optB88-vdW//rev-vdW-DF2 run on the reaction Ni(CH2CHCH2)* → Ni* + CH2CHCH2* on Ni(111) (remark: this method puts whole depositions too far uphill) finished: reaction energy (each species adsorbed separately) = 0.26 eV
LAK on r²SCAN geometries run on amorphous oxide with a metal composition of In:Ga:Zn = 1:4:1, O atom (bonded to 1 In and 2 Ga; 3.27 Å from the defect) at an O vacancy (charge +2; the missing O was bonded to 3 Ga; nearest metals Ga at 2.4 Å, Ga at 2.7 Å, Ga at 2.9 Å, Ga at 3.3 Å and Ga at 3.5 Å) (remark: such values missed their lab check; a learned potential made the glass) finished: quadrupole coupling C_Q of ¹⁷O = 5.03 MHz
r²SCAN-D4//ωB97X-D3(BJ) run on gas-phase dissociative electron attachment e⁻ + SbCl3(py) → SbCl2(py)⁻ (as loosely held pieces) + Cl, py: pyridine (remark: not checked against measurements) finished: thermochemical threshold energy at 0 K = 1.76 eV
r²SCAN run on rhombohedral perovskite LaAlO3, Mn substituting for Al finished: Bader charge of the Mn atom (defect charge +1) = 2.00 e, Bader charge of the Mn atom (defect charge 0) = 1.81 e, Bader charge of the Mn atom (defect charge -1) = 1.50 e
HSE run on polar orthorhombic (Pca21) HfO2 with Y on 12.5% of the cation sites and Mo on 6.25% of the cation sites, stress-free, one quasi-random Hf26Y4Mo2O64 cell, single domain, axis 1 the long one and 3 along the polarization as counted from fluorite (remark: not checked against measurements) finished: elastic constant C44 = 85 GPa, elastic constant C55 = 63 GPa, elastic constant C66 = 107 GPa
ωB97M-V/SMD//B3LYP-D4 with 12 explicit outer waters run on aqueous-phase [Cu(C3H4N2)3(H2O)2]2+, square pyramidal, doublet, ligand bound by 3 ring N, protonated at ring N ×3; ligand, in any protonation state: imidazole finished: total intrinsic atomic orbital charge on the outer waters = 0.39 e
RPBE ΔSCF on r²SCAN+rVV10 geometries run on H/Ru(0001) (1 ML, fcc hollow), C atom (in a molecule with no bond to the surface; bonded to N and 2 C; C-N 1.38 Å, C-C 1.40 to 1.41 Å) of intact adsorbed benzotriazole, adsorbed at an areal density of 0.99/nm² (remark: its lab check passed, but had no case like this; a charge-transfer final state, so the main line may lie higher) finished: core-level C 1s binding energy (from the Fermi level, calibrated to one measured line) = 284.98 eV
r²SCAN molecular dynamics run on pristine TiN(100), one impact of a neutral 25 eV Cl atom, 0° incidence (along the surface normal), flight line 1.08 Å from N at the top and 1.12 Å from Ti 0.2 Å beneath the top, slab temperature 0 K, depth = distance below the highest host atom, negative if above (remark: the total energy wasn't well conserved; one trajectory, not a mean) finished: gain in potential energy (at 41.5 fs) = 11.90 eV, gain in potential energy (at 63.1 fs) = 15.82 eV, gain in potential energy (at 98.7 fs) = 11.24 eV, gain in potential energy (at 128.5 fs) = 7.27 eV, gain in potential energy (at 144.7 fs) = 7.33 eV, gain in potential energy (at 183.3 fs) = 9.73 eV